Computed values

At the r²SCAN+rVV10 level, GaGeBr₅ [Cc] shows an absolute value of the nuclear quadrupole coupling constant of germanium of 89.4 MHz and a frequency of the uppermost Ge NQR line of 14.9 MHz.

According to DFT-r2SCAN, Sc₂O₂S [P-3m1] has a non-SOC r2SCAN band gap of 2.37 eV.

According to DFT-HSE06, Cu₂OI [I-42d] has a calculated band-gap energy of 0.0 eV.

According to DFT-r2SCAN, Li2Ga [Cmcm] has a wavelength of the reflectance dip of 700 nm and a reflectance at the dip minimum of 38 %.

At the r²SCAN shifted to the HSE06 gap level, Cs₃Pm(PO₄)₂ [P-3m1] shows a n(E ⊥ c) at 589 nm of 1.70 and a refractive index n_c at 589 nm of 1.67.

At the r²SCAN+rVV10 level, the Yb-Au-Bi compound YbAuBi [P6₃mc] shows an Im ε_inter at ħω = 0.5 eV of 30, an Im ε_inter at ħω = 0.75 eV of 25, an Im ε_inter at ħω = 1 eV of 19, an Im ε_inter at ħω = 1.25 eV of 17, an Im ε_inter at ħω = 1.5 eV of 13 and an Im ε_inter at ħω = 2 eV of 17.

At the DFT-r2SCAN level, Mg2CuGa8 [P4/mmm] shows an Im ε_inter at ħω = 3 eV of 9.4 and an Im ε_inter at ħω = 5 eV of 2.6.

According to r²SCAN+rVV10, Cd₂Sn₂Sb₃P [C2] has a minimum Sn–P interatomic distance of 2.55 angstrom, a minimum Cd–P interatomic distance of 2.56 angstrom, a minimum Cd–Sb interatomic distance of 2.79 angstrom and a minimum Sn–Sb interatomic distance of 2.80 angstrom.